DFT results

a shorted capacitor of polar (Pca21) ZrO2 (111) between Ru(0001) electrodes, 6 cation planes thick, hcp Ru strained to fit the film, abrupt single-domain model, polarization counted from cubic fluorite, with 1/2 O removed for each outermost cation at its top interface, polarized toward the top interface
functional: TASK on r2SCAN+rVV10 geometries
remark: the same calculation in HSE06 missed its lab check
conduction-band offset from the electrode Fermi level (P away from the interface): 1.88 eV
E_C − E_F at the interface that the polarisation points towards: 1.74 eV
hole barrier height for polarization directed away from the interface: 3.21 eV
p-type SBH (polarization into the interface): 3.36 eV

zero-bias junction of w-Zn0.67Mg0.33O(0001) with V-terminated VN(111) on both sides, single-domain film of 8 cation layers, zigzag-chain ordering of the minority cation, NaCl-type VN coherently strained to the film
functional: PBEsol with a finer k-mesh on r2SCAN+rVV10 geometries
remark: the same calculation in HSE06 missed its lab check; an electrode reconstructed; an interface reacted; carriers spilled into the film in r2SCAN+rVV10, so barriers and fields reflect a pinned band edge, not the interface
conduction-band offset from the electrode Fermi level (P away from the interface): -1.16 eV
E_C − E_F at the interface that the polarisation points towards: 0.09 eV
hole barrier height for polarization directed away from the interface: 2.75 eV
p-type SBH (polarization into the interface): 1.50 eV

short-circuited Ru/wz-Zn0.67Mg0.33O/Ru heterostructure with all layers (0001)-oriented, t = 8 cation layers, cation-ordered alloy (minority species in zigzag chains), Ru (hcp) lattice-matched to the film by straining the metal, abrupt monodomain model
functional: PBEsol with a finer k-mesh on r2SCAN+rVV10 geometries
remark: the same calculation in HSE06 missed its lab check; a band edge is near the Fermi level in r2SCAN+rVV10, so carriers may spill into the film
conduction-band offset from the electrode Fermi level (P away from the interface): -0.45 eV
E_C − E_F at the interface that the polarisation points towards: 0.46 eV
hole barrier height for polarization directed away from the interface: 2.05 eV
p-type SBH (polarization into the interface): 1.14 eV

Al(111)/w-Al0.86Sc0.14N(0001)/Al(111) capacitor in short circuit, 8 cation monolayers, chemically ordered with zigzag rows of the minor cation, single-domain state, abrupt contacts to fcc Al strained onto the film
functional: LDA on r2SCAN+rVV10 geometries
remark: the same calculation in HSE06 missed its lab check; an electrode reconstructed
conduction-band offset from the electrode Fermi level (P away from the interface): 1.00 eV
E_C − E_F at the interface that the polarisation points towards: 1.21 eV
hole barrier height for polarization directed away from the interface: 2.37 eV
p-type SBH (polarization into the interface): 2.16 eV

a shorted capacitor of polar (Pca21) ZrO2 (001) between C-ended TaC(111) electrodes, 8 cation planes thick, rock-salt TaC strained to fit the film, abrupt single-domain model, polarization counted from cubic fluorite
functional: TASK on r2SCAN+rVV10 geometries
remark: the same calculation in HSE06 missed its lab check; an electrode reconstructed
E_C − E_F at the interface that the polarisation points towards: 2.64 eV

short-circuited TiN(111)/Hf0.5Zr0.5O2(001)/TiN(111) capacitor with a polar Pca2_1 film and Ti-terminated electrodes, 8 cation planes thick, ordered alloy, rock-salt TiN strained to fit the film, abrupt single-domain model, polarization counted from cubic fluorite, with Sc in place of all the outermost cations and 1/2 O removed for each outermost cation at its top interface, polarized away from the top interface
functional: RPBE on r2SCAN+rVV10 geometries
remark: the same calculation in HSE06 missed its lab check; the film became distorted at an interface
conduction-band offset from the electrode Fermi level (P away from the interface): 1.83 eV
E_C − E_F at the interface that the polarisation points towards: 0.31 eV
hole barrier height for polarization directed away from the interface: 2.31 eV
p-type SBH (polarization into the interface): 3.82 eV

shorted metal-ferroelectric-metal structure of Pca2_1 Hf0.5Zr0.5O2(001) with Mo(110) as top and bottom electrodes, N = 8 cation planes, ordered solid solution, bcc Mo coherently strained to the film, abrupt single-domain slab, P measured from cubic Fm-3m fluorite, one monolayer of Pt in place of the top electrode's first plane, polarized away from the top interface
functional: r2SCAN+rVV10
remark: the same calculation in HSE06 missed its lab check; an electrode reconstructed
conduction-band offset from the electrode Fermi level (P away from the interface): 2.22 eV
E_C − E_F at the interface that the polarisation points towards: 1.49 eV
hole barrier height for polarization directed away from the interface: 2.35 eV
p-type SBH (polarization into the interface): 3.08 eV

Pt(111)/w-AlN(0001)/Pt(111) capacitor in short circuit, 8 cation planes thick, fcc Pt strained to fit the film, abrupt single-domain model, with 1/3 H added for each outermost cation at its top interface, polarized toward the top interface
functional: HSE06 band edges on the r2SCAN+rVV10 line-up
remark: this method missed its lab check; an electrode reconstructed
conduction-band offset from the electrode Fermi level (P away from the interface): 3.59 eV
E_C − E_F at the interface that the polarisation points towards: 3.47 eV
hole barrier height for polarization directed away from the interface: 2.07 eV
p-type SBH (polarization into the interface): 2.19 eV

short-circuited RuO2(100)/Hf0.5Zr0.5O2(001)/RuO2(100) capacitor with a polar Pca2_1 film and O-terminated electrodes, 8 cation planes thick, ordered alloy, rutile RuO2 strained to fit the film, abrupt single-domain model, polarization counted from cubic fluorite, with 1/2 O removed and 1/2 N added for each outermost cation at its top interface, polarized toward the top interface
functional: LDA on r2SCAN+rVV10 geometries
remark: the same calculation in HSE06 missed its lab check; an electrode reconstructed; the film became distorted at an interface
conduction-band offset from the electrode Fermi level (P away from the interface): 3.25 eV
E_C − E_F at the interface that the polarisation points towards: 1.59 eV
hole barrier height for polarization directed away from the interface: 0.74 eV
p-type SBH (polarization into the interface): 2.40 eV

short-circuited Ru/wz-AlN/Ru heterostructure with all layers (0001)-oriented, 8 cation planes thick, hcp Ru strained to fit the film, abrupt single-domain model, with 1/3 N removed for each outermost cation at its top interface, polarized away from the top interface
functional: PBEsol on r2SCAN+rVV10 geometries
remark: the same calculation in HSE06 missed its lab check
conduction-band offset from the electrode Fermi level (P away from the interface): 1.91 eV
E_C − E_F at the interface that the polarisation points towards: 2.69 eV
hole barrier height for polarization directed away from the interface: 2.32 eV
p-type SBH (polarization into the interface): 1.55 eV

MFM capacitor at 0 V (ferroelectric: tetragonal P4mm KNbO3 (001), both electrodes: Rh (001)), 16 cation-containing layers, NbO2/KO lower/upper terminations, face-centred cubic Rh strained into registry with the film, atomically abrupt, monodomain, after spontaneous down-to-up polarization reversal
functional: PBEsol on r2SCAN+rVV10 geometries
remark: the same calculation in HSE06 missed its lab check; a band edge is near the Fermi level in r2SCAN+rVV10, so carriers may spill into the film
conduction-band offset from the electrode Fermi level (P away from the interface): 0.08 eV
E_C − E_F at the interface that the polarisation points towards: -0.04 eV
hole barrier height for polarization directed away from the interface: 1.48 eV
p-type SBH (polarization into the interface): 1.59 eV

a shorted capacitor of polar (Pca21) HfO2 (111) between Ru(0001) electrodes, 6 cation planes thick, hcp Ru strained to fit the film, abrupt single-domain model, polarization counted from cubic fluorite, with 1/2 O removed for each outermost cation at its top interface, polarized away from the top interface
functional: PBEsol with a finer k-mesh on r2SCAN+rVV10 geometries
remark: the same calculation in HSE06 missed its lab check
conduction-band offset from the electrode Fermi level (P away from the interface): 1.65 eV
E_C − E_F at the interface that the polarisation points towards: 2.01 eV
hole barrier height for polarization directed away from the interface: 2.71 eV
p-type SBH (polarization into the interface): 2.36 eV